Computed values

clean (100) surface of TiN, Mo(CO)6 adsorbed on a full inhibitor layer of 3-hexyne (bound by hexyne → C6H9* + ½ H2; 2.8 per nm²), surface cell area 1.78 nm², p = 10 Pa | transition-state theory on rev-vdW-DF2//r²SCAN+rVV10 (remark: not checked against measurements; its electronic state is in doubt; with estimated vibrations) | common logarithm of the fraction of sites occupied by the intact molecule at equilibrium at 250 °C, disregarding reactions: -10.1
amorphous HfO<sub>2</sub> with 6.7 OH per 100 Å² of surface, tetrakis(dimethylamido)hafnium adsorbed on a full inhibitor layer of 1,2,4-triazole (bound by triazole + OH* → C2H2N3* + H2O; 4.2 per nm²), less one molecule per cell,, surface cell area 1.19 nm², p = 10 Pa | transition-state theory on rev-vdW-DF2//r²SCAN+rVV10 (remark: not checked against measurements; one patch of a glass that a learned potential made; with estimated vibrations) | common logarithm of the fraction of sites occupied by the intact molecule at equilibrium at 250 °C, disregarding reactions: -11.4
bare Ru(0001), tricarbonyl(trimethylenemethane)ruthenium adsorbed on a full inhibitor layer of p-toluidine (bound by toluidine → C7H8N* + ½ H2; 1.9 per nm²), 1.57 nm² cell, gas at 10 Pa | transition-state theory on r²SCAN+rVV10 (remark: not checked against measurements; it binds more strongly between the inhibitors; rates may be too high at low temperature; with estimated vibrations) | common logarithm of the fraction of sites occupied by the intact molecule at equilibrium at 250 °C, disregarding reactions: -8.7
bare Cu(111), (1-ethyl-1,4-cyclohexadiene)(ethylbenzene)ruthenium adsorbed on a full inhibitor layer of aniline (bound by aniline → C6H6N* + ½ H2; 5.4 per nm²), 1.48 nm² cell, gas at 10 Pa | transition-state theory on r²SCAN+rVV10 (remark: not checked against measurements; with estimated vibrations) | common logarithm of the fraction of sites occupied by the intact molecule at equilibrium at 250 °C, disregarding reactions: -9.5
clean W(110) surface, MoCl5 adsorbed on a full inhibitor layer of (3-aminopropyl)triethoxysilane (bound by APTES → SiC7H18NO2* + C2H5O*; 1.3 per nm²), surface cell area 1.48 nm², p = 10 Pa | transition-state theory on r²SCAN+rVV10 (remark: not checked against measurements; the adsorbed precursor is ionized, so this holds only at about one per cell; the reference layer relaxed to a lower form; with estimated vibrations) | common logarithm of the fraction of sites occupied by the intact molecule at equilibrium at 400 °C, disregarding reactions: 0.0
amorphous SiO<sub>2</sub> with 4.1 OH per 100 Å² of surface, HfCl4 adsorbed on a full inhibitor layer of benzoic acid (bound by PhCOOH + OH* → C7H5O2* + H2O; 3.4 per nm²), less one molecule per cell,, surface cell area 1.45 nm², p = 10 Pa | transition-state theory on ωB97M-V//r²SCAN+rVV10 (remark: not checked against measurements; one patch of a glass that a learned potential made; the slab has a lower form; with estimated vibrations) | common logarithm of the fraction of sites occupied by the intact molecule at equilibrium at 250 °C, disregarding reactions: 0.0